Simulation summary

- isolated W adatom on Zr(0001): r2SCAN+rVV10 (remark: this method missed its lab check on barriers; functionals disagree on its spin; the slab's magnetism may be an artefact) lowest hopping diffusion barrier 0.245 eV
- Fe adatom on single-layer 1T-HfS₂: r2SCAN+rVV10 (remark: this method missed its lab check on barriers; may depend on the cell and k-mesh; assumes that the spin changes freely along the path) lowest hopping diffusion barrier 1.168 eV
- a single Ge adatom on monolayer 1T-SnS2: rev-vdW-DF2 (remark: the same calculation in r2SCAN+rVV10 missed its lab check on barriers) lowest hopping diffusion barrier 0.354 eV
- single Hf adatom on clean α-Al₂O₃(0001): r2SCAN+rVV10 (remark: this method missed its lab check on barriers; a lower route may have been missed; the adatom is metastable, as it's lower once it enters or rearranges the surface; it may sink or react before it hops) lowest hopping diffusion barrier 1.383 eV
- single adsorbed tantalum atom on (111)-oriented aluminum strained 3% in biaxial tension: r2SCAN+rVV10 (remark: not checked against measurements) lowest hopping diffusion barrier 0.393 eV, exchange-mechanism migration barrier of the adatom at the surface 0.151 eV
- a single Fe adatom on Ru(10-10): PBEsol (remark: the same calculation in r2SCAN+rVV10 missed its lab check on barriers; the saddle is unconfirmed) lowest hopping diffusion barrier 0.287 eV
- lone Sn adatom on Cl/Si(111) with every first-layer Si atom bearing one Cl: PBEsol (remark: the same calculation in r2SCAN+rVV10 missed its lab check on barriers; the adatom is metastable, as it's lower once it enters or rearranges the surface) lowest hopping diffusion barrier 0.558 eV
- isolated B adatom on Pt(100): RPBE (remark: the same calculation in r2SCAN+rVV10 missed its lab check on barriers; the saddle lies beneath the surface) lowest hopping diffusion barrier 1.205 eV
- single adatom of W on Ta(110) with one quarter of its top-layer sites taken by Bi: r2SCAN+rVV10 (remark: not checked against measurements; a lower site may have been missed; the adatom is metastable, as it's lower once it enters or rearranges the surface; it may sink or react before it hops; probably depends on the cell's size; the added element's arrangement is assumed) lowest hopping diffusion barrier 1.078 eV, exchange-mechanism migration barrier of the adatom at the surface 0.217 eV
- a single Mn adatom on Ag(111) under 1.5% of biaxial compression: RPBE (remark: not checked against measurements) lowest hopping diffusion barrier 0.038 eV
- one adsorbed Na atom on the bare (110) surface of InAs: HSE06//r2SCAN+rVV10 (remark: the same calculation in r2SCAN+rVV10 missed its lab check on barriers) lowest hopping diffusion barrier 0.355 eV, hopping diffusion barrier along the second easiest direction 0.576 eV
- single Ag adatom on monolayer h-BN under 3% of biaxial tension: PBEsol (remark: the same calculation in r2SCAN+rVV10 missed its lab check on barriers; the search for paths was incomplete) lowest hopping diffusion barrier 0.027 eV
- isolated Al adatom on Mg(0001): PBEsol (remark: the same calculation in r2SCAN+rVV10 missed its lab check on barriers) lowest hopping diffusion barrier 0.016 eV, exchange-mechanism migration barrier of the adatom at the surface 0.493 eV
- isolated Ga adatom on Au(100): r2SCAN+rVV10 (remark: this method missed its lab check on barriers) lowest hopping diffusion barrier 0.587 eV
- a single Au adatom on Mo(110) under 1.5% of biaxial tension: r2SCAN+rVV10 (remark: not checked against measurements) lowest hopping diffusion barrier 0.233 eV
- isolated Cr adatom on Re(0001): RPBE (remark: the same calculation in r2SCAN+rVV10 missed its lab check on barriers; functionals disagree on its spin) lowest hopping diffusion barrier 0.107 eV
- single Mg adatom on fully H-passivated 4H-SiC(0001), one H on every outermost Si atom: r2SCAN+rVV10 (remark: this method missed its lab check on barriers; a barrier under about 0.01 eV isn't resolved) lowest hopping diffusion barrier 0.007 eV
- isolated Ge atom on pristine Pnma-NiSi(010) (b < a, c): r2SCAN+rVV10 (remark: this method missed its lab check on barriers; probably depends on the cell's size; the thin slab distorts; the surface is metastable, as it has a lower form) lowest hopping diffusion barrier 0.793 eV, hopping diffusion barrier along the second easiest direction 1.033 eV
- a single Ni adatom on Cu(100) under 1.5% of biaxial compression: PBEsol (remark: not checked against measurements) lowest hopping diffusion barrier 0.814 eV, exchange-mechanism migration barrier of the adatom at the surface 0.972 eV
- isolated F atom on a single MoTe₂ layer: r2SCAN+rVV10 (remark: this method missed its lab check on barriers; may depend on the cell and k-mesh) lowest hopping diffusion barrier 0.199 eV
- a single Rh adatom on bare monoclinic HfO2(-111): PBEsol (remark: the same calculation in r2SCAN+rVV10 missed its lab check on barriers; the adatom is metastable, as it's lower once it enters or rearranges the surface; it may sink or react before it hops) lowest hopping diffusion barrier 0.830 eV, hopping diffusion barrier along the second easiest direction 1.113 eV
- isolated Ga adatom on clean β-Si₃N₄(0001): PBEsol (remark: the same calculation in r2SCAN+rVV10 missed its lab check on barriers; the search for paths was incomplete; a lower site may have been missed; the adatom is metastable, as it's lower once it enters or rearranges the surface; the surface is metastable, as it has a lower form) lowest hopping diffusion barrier 0.522 eV
- isolated Au adatom on Rh(111) under 1.5% biaxial compressive strain: r2SCAN+rVV10 (remark: not checked against measurements; the slab's magnetism may be an artefact) lowest hopping diffusion barrier 0.125 eV
- S/wurtzite ZnO(10-10) (single adatom, bare surface): rev-vdW-DF2 (remark: the same calculation in r2SCAN+rVV10 missed its lab check on barriers; assumes that the spin changes freely along the path) lowest hopping diffusion barrier 1.280 eV, hopping diffusion barrier along the second easiest direction 1.317 eV
- a single Zn adatom on α-quartz SiO2(0001) with 9.7 geminal silanols per nm²: PBEsol (remark: the same calculation in r2SCAN+rVV10 missed its lab check on barriers; the adatom is only metastable, as it can react with the surface; the search for paths was incomplete; a saddle lies slightly off the traced path) lowest hopping diffusion barrier 0.023 eV
- single Sb atom adsorbed on TiN(111) with a monolayer of NH in the positions the next N layer would occupy: rev-vdW-DF2 (remark: the same calculation in r2SCAN+rVV10 missed its lab check on barriers; it has partly or wholly broken a bond of the surface; an idealized termination) lowest hopping diffusion barrier 0.843 eV
- isolated Au adatom on Fe(100): RPBE (remark: the same calculation in r2SCAN+rVV10 missed its lab check on barriers) lowest hopping diffusion barrier 0.450 eV, exchange-mechanism migration barrier of the adatom at the surface 0.832 eV
- isolated Pt adatom on Ir(111) under 3% biaxial compressive strain: PBEsol (remark: not checked against measurements) lowest hopping diffusion barrier 0.271 eV
- isolated Ir adatom on monolayer MoS₂ under 3% biaxial tensile strain: PBEsol (remark: the same calculation in r2SCAN+rVV10 missed its lab check on barriers) lowest hopping diffusion barrier 0.652 eV
- one adsorbed Fe atom on the bare (100) surface of ZrN: r2SCAN+rVV10 (remark: this method missed its lab check on barriers; the program warned about an electronic state) lowest hopping diffusion barrier 1.011 eV
- one Mo atom adsorbed on two Pd monolayers grown pseudomorphically on W(110): r2SCAN+rVV10 (remark: not checked against measurements; the adatom is metastable, as it's lower once it enters or rearranges the surface; it may sink or react before it hops; a lower route may have been missed; probably depends on the cell's size; the added element's arrangement is assumed) lowest hopping diffusion barrier 0.685 eV
- a single P adatom on Pd(111): PBEsol (remark: the same calculation in r2SCAN+rVV10 missed its lab check on barriers) lowest hopping diffusion barrier 0.292 eV